Computed values

rhombohedral LaScYSbO<sub>6</sub> (R3) / PBE (remark: doubtful: the cell and its end members may not have kept one structure) / enthalpy of mixing ΔH<sub>mix</sub> from the R3 end members LaScY<sub>2</sub>O<sub>6</sub> and LaScSb<sub>2</sub>O<sub>6</sub>: 70.69 meV atom⁻¹